CrB-type YSi, uniaxially strained by -3% along [010] / WC / D(E) averaged from about 0.2 eV below to about 0.2 eV above EF: 0.516 states/eV per atom / mean Fermi speed: 4.422 10⁵ m/s / ΔE vs. the undeformed cell: 13.23 meV/atom / uniaxial stress (+ tensile, − compressive): -6.741 GPa
PtAl₃ [Pmmn] / OFR2 / D(E) averaged from about 0.2 eV below to about 0.2 eV above EF: 0.409 states/eV per atom
SrIn₄ [I4/mmm] / rev-vdW-DF2 / D(E) averaged from about 0.2 eV below to about 0.2 eV above EF: 0.249 states/eV per atom
Co4PtAl5 [P4/mmm], +2.25% shear strain between [110] and [001] / WC / D(E) averaged from about 0.2 eV below to about 0.2 eV above EF: 0.347 states/eV per atom
SrAl [P6₃/mmc] / PBEsol+D3(BJ) (remark: doubtful) / D(E) averaged from about 0.2 eV below to about 0.2 eV above EF: 0.631 states/eV per atom
Y₆AlSnC₂ [Fm3̄m] / DFT-r2SCAN / D(E) averaged from about 0.2 eV below to about 0.2 eV above EF: 0.283 states/eV per atom
ZrHfS₃Te [P3m1], -1% (0001) biaxial strain / DFT (LDA) / D(E) averaged from about 0.2 eV below to about 0.2 eV above EF: 0.285 states/eV per atom / ΔE vs. the undeformed cell: 2.283 meV/atom / average in-plane stress (tensile positive): -1.440 GPa
LaPtSn [P-6m2], -2.4% biaxial strain in the (11-20) plane / rMS-RPBEl / D(E) averaged from about 0.2 eV below to about 0.2 eV above EF: 0.467 states/eV per atom / mean Fermi speed: 4.594 10⁵ m/s / average in-plane stress (tensile positive): -2.407 GPa
CoPd2Si6 [P-3m1] / DFT-r2SCAN / D(E) averaged from about 0.2 eV below to about 0.2 eV above EF: 0.172 states/eV per atom
TiW [P2₁/m] / DFT (LDA) / D(E) averaged from about 0.2 eV below to about 0.2 eV above EF: 1.151 states/eV per atom / mean Fermi speed: 3.398 10⁵ m/s / free-carrier plasma energy averaged over all directions: 5.631 eV / bulk resistivity × MFP, directional mean: 6.993 10⁻¹⁶ Ω m²
Zn₂NiSi [P6₃/mmc] / DFT-PBEsol / D(E) averaged from about 0.2 eV below to about 0.2 eV above EF: 0.287 states/eV per atom / GH: 53.16 GPa / VRH-averaged elastic modulus E: 141.4 GPa / single-crystal elastic constant C11: 267.8 GPa / single-crystal elastic constant C12: 133.1 GPa / single-crystal elastic constant C13: 57.96 GPa
Ti₃TaZn₂ [P3̄m1], using the Ti₃TaSn₂ cell parameters / DFT-r2SCAN / D(E) averaged from about 0.2 eV below to about 0.2 eV above EF: 1.345 states/eV per atom / free-carrier plasma energy averaged over all directions: 2.602 eV / basal-plane Drude plasma energy ħω_p: 2.481 eV / c-axis Drude plasma frequency: 2.827 eV / bulk resistivity × MFP, directional mean: 14.51 10⁻¹⁶ Ω m² / resistivity–mean free path product in the basal plane: 15.56 10⁻¹⁶ Ω m²
MoPdZn₂ [P4/mmm] / r²SCAN+SOC / D(E) averaged from about 0.2 eV below to about 0.2 eV above EF: 0.468 states/eV per atom / mean Fermi speed: 5.748 10⁵ m/s
LaCaAuAg [F4̄3m] / HISS / D(E) averaged from about 0.2 eV below to about 0.2 eV above EF: 0.694 states/eV per atom / mean Fermi speed: 5.416 10⁵ m/s / GH: 21.77 GPa / VRH-averaged elastic modulus E: 57.42 GPa / single-crystal elastic constant C11: 80.04 GPa / single-crystal elastic constant C12: 39.25 GPa
Hf₂TaCN [R3m], using the Hf₂ZrCN cell parameters / SCAN / D(E) averaged from about 0.2 eV below to about 0.2 eV above EF: 0.226 states/eV per atom
Pd4CuGaAs [P4/mmm] / r²SCAN-L (remark: doubtful) / D(E) averaged from about 0.2 eV below to about 0.2 eV above EF: 0.503 states/eV per atom